Compound, Space group, System, Method, Remark, Result
Ti, P6_3/mmc, "brittle cleavage parallel to the (11-20) crystallographic plane, interlayer spacing 1.47 Å at the cleavage plane", r²SCAN+rVV10 on r²SCAN geometries, "not checked against measurements; a lower magnetic state may have been missed; in r2SCAN the structure is unstable, or nearly so, even before it's strained; r2SCAN probably overstates the clean faces' magnetism", relaxed work of separation W_sep in the 1×1 surface cell (both surfaces combined) 4.44 J/m2; unrelaxed work of separation (both surfaces combined) 4.60 J/m2
TiB2, P6/mmm, "brittle cleavage parallel to the (10-10) crystallographic plane, AlB2-type lattice, fracture surfaces ending in B and Ti respectively, their top layers 0.87 Å apart in the bulk", r²SCAN+rVV10 on r²SCAN geometries, not checked against measurements; r2SCAN probably overstates the clean faces' magnetism, "relaxed work of separation W_sep in the 1×1 surface cell (both surfaces combined) 9.87 J/m2; unrelaxed work of separation (both surfaces combined) 10.93 J/m2; peak cohesive stress in unrelaxed cleavage, approximated by the stress at r2SCAN's peak-stress opening 68.5 GPa"
Cu, Fm-3m, "cleavage along a (100) plane doped with Si at Cu sites, silicon sheet concentration 3.92/nm², equivalent to 1 in every 4 primitive planar cells, neutral supercell, split at an interlayer distance of 1.79 Å", PBEsol on rescaled r²SCAN geometries, not checked against measurements, energy per unit cross-sectional area to cleave into two relaxed surfaces 3.49 J/m2
ZrN, Fm-3m, "brittle cleavage parallel to the (110) crystallographic plane, for a stepped cleave in a cell measuring 4.59 by 6.49 Å", RPBE on rescaled r²SCAN geometries, not checked against measurements, "relaxed W_sep (two-surface total, lowest-energy r2SCAN geometry found) 3.63 J/m2"
ZrSi2, Cmcm, "cleavage on the (101) plane, C49 structure, axes c < a < b, a cut that shares one atomic plane's atoms between the two sides, with Si outermost on one side and Zr and Si on the other", PBEsol on rescaled r²SCAN geometries, not checked against measurements; may depend on the slab's thickness, relaxed work of separation W_sep in the 1×1 surface cell (both surfaces combined) 3.68 J/m2
TaAl3, I4/mmm, "brittle cleavage parallel to the (101) crystallographic plane, D0₂₂ lattice, cleaved along a stepped path, 5.04 Å by 7.40 Å cell, included angle 73°", r²SCAN+rVV10 on r²SCAN geometries, not checked against measurements; r2SCAN probably overstates the clean faces' magnetism, "relaxed W_sep (two-surface total, lowest-energy r2SCAN geometry found) 4.49 J/m2"
Ir, Fm-3m, "cleavage on the (110) plane, with a stepped cut in a cell of 2.72 × 7.69 Å", r²SCAN+rVV10 on r²SCAN geometries, not checked against measurements; r2SCAN probably overstates the clean faces' magnetism, "relaxed W_sep (two-surface total, lowest-energy r2SCAN geometry found) 7.14 J/m2"
Si, P6_3/mmc, "brittle cleavage parallel to the (0001) crystallographic plane, lonsdaleite-type (2H) structure, cleaved between planes 2.37 Å apart", PBEsol on rescaled r²SCAN geometries, not checked against measurements; may depend on the slab's thickness, relaxed work of separation W_sep in the 1×1 surface cell (both surfaces combined) 3.35 J/m2
CdTe, F-43m, "cleavage on the (100) plane, cut between atomic planes 1.64 Å apart, with Te outermost on one side and Cd on the other", PBEsol on rescaled r²SCAN geometries, "not checked against measurements; may be of another magnetic state; the clean faces are a reconstruction, which may need heat to form; may depend on the slab's thickness", relaxed work of separation W_sep in the 1×1 surface cell (both surfaces combined) 1.925 J/m2
Ru, P6_3/mmc, "cleavage along a (0001) plane doped with Ni at Ru sites, nickel sheet concentration 3.95/nm², equivalent to 1 in every 4 primitive planar cells, neutral supercell, split at an interlayer distance of 2.13 Å", RPBE on rescaled r²SCAN geometries, not checked against measurements, energy per unit cross-sectional area to cleave into two relaxed surfaces 4.53 J/m2
Rh, Fm-3m, "cleavage through a sheet of Hf on Rh sites in the (111) plane, 4.0 Hf per nm² or 1 per 4 primitive cells of the plane, neutral cell, cut between atomic planes 2.19 Å apart", r²SCAN+rVV10 on r²SCAN geometries, not checked against measurements; r2SCAN probably overstates the clean faces' magnetism, energy per unit cross-sectional area to cleave into two relaxed surfaces 5.36 J/m2
FePt, P4/mmm, "brittle cleavage parallel to the (001) crystallographic plane, L1_0 phase, Fe/Pt terminations, interlayer spacing of 1.86 Å at the cleavage plane", RPBE on rescaled PBEsol geometries, not checked against measurements, relaxed work of separation W_sep in the 1×1 surface cell (both surfaces combined) 3.88 J/m2; unrelaxed work of separation (both surfaces combined) 3.97 J/m2; maximum traction under rigid separation (estimated at the PBEsol peak-traction opening) 27.8 GPa
MgO, Fm-3m, "brittle cleavage parallel to the (210) crystallographic plane, for a stepped cleave in a cell measuring 4.20 by 9.38 Å", r²SCAN, not checked against measurements, "relaxed W_sep (two-surface total, lowest-energy r2SCAN geometry found) 3.25 J/m2"
Mg, P63/mmc, "cleavage on the (10-10) plane, cut between atomic planes 1.83 Å apart", r²SCAN+rVV10 on r²SCAN geometries, not checked against measurements, "relaxed work of separation W_sep in the 1×1 surface cell (both surfaces combined) 1.586 J/m2; unrelaxed work of separation (both surfaces combined) 1.606 J/m2; peak cohesive stress in unrelaxed cleavage, approximated by the stress at r2SCAN's peak-stress opening 8.42 GPa"
BeTe, F-43m, "brittle cleavage parallel to the (111) crystallographic plane, cut with steps, periodic cell with sides 8.01 and 8.01 Å and included angle 60°", HSE06 on r²SCAN geometries, not checked against measurements; may depend on the slab's thickness; may be of another magnetic state, "relaxed W_sep (two-surface total, lowest-energy r2SCAN geometry found) 1.254 J/m2"
AlP, F-43m, "brittle cleavage parallel to the (110) crystallographic plane, interlayer spacing 1.94 Å at the cut, mixed Al/P termination on both faces", PBEsol on rescaled r²SCAN geometries, not checked against measurements, "relaxed work of separation W_sep in the 1×1 surface cell (both surfaces combined) 1.997 J/m2; unrelaxed work of separation (both surfaces combined) 3.05 J/m2; peak cohesive stress in unrelaxed cleavage, approximated by the stress at r2SCAN's peak-stress opening 19.6 GPa"